Task: estimate the HSE06 hybrid DFT result for K2Mg2Se2S in I-4m2.
Answer: calculated bandgap energy 2.83 eV

Q: What does DFT (PBEsol) give for Al₈Mo₁₁ReN₂₄ in #38?
A: The calculated bandgap energy is 0.00 eV.

Q: What does HSE06 hybrid DFT give for RbNa₂Bi₃Te₃S₃ in #12?
A: The calculated bandgap energy is 1.82 eV.

Q: What does HSE06 hybrid DFT give for LiY₇Cu₁₆O₃₂ in #1?
A: The calculated bandgap energy is 1.59 eV.